DFT results

* InAlP2 (P-4m2) with C on 12.5% of the In sites (1.4×10²¹ cm⁻³), ordered alloy, periodic array of neutral dopants, at the undoped r2SCAN lattice, site symmetry m, no spin-orbit coupling: TASK on r2SCAN geometries (remark: not checked against measurements; another form is close in energy, and other methods may prefer it; the valence band edge is ill-defined) theoretical mean energy of the majority-spin C p level in the gap relative to the VBM 0.61 eV, theoretical bottom of the majority-spin C p level in the gap above the valence band edge 0.45 eV, theoretical top of the spin-majority C p states within the gap relative to the valence band maximum 0.75 eV, fractional occupation of the in-gap C p level in the majority spin channel 100 %, C character of the majority-spin C p level in the band gap 32 %